formula & space group & system & method & average hole effective mass (G0W0) [mₑ] \\
\hline
tetragonal BaSr2O4 & I4/mmm & - & G0W0@r2SCAN, with spin-orbit coupling where it matters, averaged at 300 K, over all directions & 1.67 \\
cubic TiZrRa2O6 & Fm-3m & - & G0W0@r2SCAN, with spin-orbit coupling where it matters, averaged at 300 K, over all directions & 1.13 \\
monoclinic HfThO4 & P21/c & start: r²SCAN, carriers: holes & G0W0@r2SCAN, with spin-orbit coupling where it matters, averaged at 300 K, over all directions & 5.65 \\
cubic TiHfBa2O6 & Fm-3m & - & G0W0@r2SCAN, with spin-orbit coupling where it matters, averaged at 300 K, over all directions & 1.93 \\
orthorhombic GeO2 (germanium(IV) oxide) & Pbcn & start: r²SCAN, carriers: holes & G0W0@r2SCAN, with spin-orbit coupling where it matters, averaged at 300 K, over all directions & 2.37 \\
trigonal SnScSe3 & P-31m & start: r²SCAN, carriers: holes & G0W0@r2SCAN, with spin-orbit coupling where it matters, averaged at 300 K, over all directions & 1.20 \\
orthorhombic Ga2SbAs & Pna21 & start: r²SCAN, carriers: holes & G0W0@r2SCAN, with spin-orbit coupling where it matters, averaged at 300 K, over all directions & 0.28 \\
rhombohedral ScAgS2 & R-3m & - & G0W0@r2SCAN, with spin-orbit coupling where it matters, averaged at 300 K, over all directions & 0.61 \\
hexagonal Tl2Si2O5 & P63/mmc & - & G0W0@r2SCAN, with spin-orbit coupling where it matters, averaged at 300 K, over all directions & 2.76 \\
monoclinic SnZrSi2Se6 & Pc & - & G0W0@r2SCAN, with spin-orbit coupling where it matters, averaged at 300 K, over all directions & 0.92 \\
SnTa2O6 & Pbcn & start: r²SCAN, carriers: holes & G0W0@r2SCAN, with spin-orbit coupling where it matters, averaged at 300 K, over all directions & 3.89 \\
cubic In8As7P & F-43m & - & G0W0@r2SCAN, with spin-orbit coupling where it matters, averaged at 300 K, over all directions & 0.44 \\
ScSiS3 & P-31m & - & G0W0@r2SCAN, with spin-orbit coupling where it matters, averaged at 300 K, over all directions & 2.00 \\
rhombohedral IrRhSe3 & R-3 & start: HSE06, carriers: holes & G0W0@HSE06, with spin-orbit coupling where it matters, averaged at 300 K, over all directions & 0.55 \\
RaZrO3 & Pm-3m & - & G0W0@r2SCAN, with spin-orbit coupling where it matters, averaged at 300 K, over all directions & 2.22 \\
monoclinic Zr4Lu2O11 & Cm & start: r²SCAN, carriers: holes & G0W0@r2SCAN, with spin-orbit coupling where it matters, averaged at 300 K, over all directions & 2.03 \\